MACE-MPA-0 (machine-learned potential) gives Zn4SbPN6 (space group Cm) (remark: without LO-TO splitting) an ω_max(Γ) of 818 cm-1.
PET-OMAD-S (machine-learned potential) predicts that Au5Sn (space group R32, rhombohedral) (at 20 GPa) (remark: without LO-TO splitting) has an ω_max(Γ) of 182 cm-1.